First-principles data

Q: What does GGA-PBE give for WVO4 in Cmmm?
A: The density of states N(E) averaged over approximately E_F ± 0.2 eV is 0.559 states/eV per atom.

Q: What does GGA-PBE give for a neutral Te vacancy (site 1 of 5) in Bi2Sb2STe5 in P1 (30-atom cell, from the pure elements) (remark: doubtful: it includes the strain energy of another functional's geometry)?
A: The formation energy E_f is 0.95 eV.